Computed values

* the reaction Ru(C2H5)Cp(CO)2* → Ru(C2H5)(CO)2* + (Cp)* on Ru(10-15) precovered with 8.9 NH per nm², 1.69 nm² cell: harmonic transition-state theory on RPBE//rev-vdW-DF2 (remark: the barrier may be too high, as the path starts above the reactants' lowest state; only an estimate, as no saddle converged; may be too fast, as any rise to the separated fragments isn't counted) log10 of the reaction probability per collision from the gas (300 °C, if the layer doesn't block it) -32.7
* dissociation of adsorbed HCOOH into adsorbed HCOO and H on CO-precovered Mo(321) (9.0 CO per nm²), periodic surface cell of 1.11 square nanometres: harmonic transition-state theory on optB88-vdW//rev-vdW-DF2 (remark: the same calculation in rev-vdW-DF2 missed its lab check on clean surfaces' barriers; the layer has a lower arrangement that the search missed; the search may have missed a lower arrangement of the layer; any barrier to entering the layer is left out) log10 of the reaction probability per collision from the gas (300 °C, if the layer doesn't block it) -0.4
* CH₃CH₂I* dissociation to CH₂CH₂I* + H* on F/Ir(111) with 11.6 F atoms/nm², periodic surface cell of 1.03 square nanometres: harmonic transition-state theory on r2SCAN+rVV10//rev-vdW-DF2 (remark: the same calculation in rev-vdW-DF2 missed its lab check on clean surfaces' barriers; any barrier to entering the layer is left out) log10 of the reaction probability per collision from the gas (300 °C, if the layer doesn't block it) 0.0
* reaction Rh(C2H4)2(acac)* → Rh(C2H4)(acac)* + C2H4* on Rh(111) precovered with 11.4 Al per nm², 1.57 nm² cell, acac: acetylacetonate: harmonic transition-state theory on r2SCAN+rVV10//rev-vdW-DF2 (remark: the same calculation in rev-vdW-DF2 missed its lab check on clean surfaces' barriers; the layer has a lower arrangement that the search missed; the barrier may be far too high, as the path may not begin at the reactant's lowest pose; the surface itself rearranges; the energy of spin polarization is rev-vdW-DF2's; the search may have missed a lower arrangement of the layer; the slab's lower magnetic state isn't used; may be too fast, as any rise to the separated fragments isn't counted) log10 of the reaction probability per collision from the gas (300 °C) 0.0